DFT results

Q: What does DFT (PBEsol) give for PdPtFe6 in P-6m2 (remark: doubtful: it relaxed to a cell whose proportions differ from the given one's by over 8%)?
A: The formation energy from the elements is 0.07 eV/atom.